Hg4CdSe2Te3 (#44), ε_biax = +1% in the (010) plane, all other strains zero by hybrid DFT (HSE06) → strain-induced change in total energy 1.995 meV per atom, average in-plane stress (tensile positive) 0.931 GPa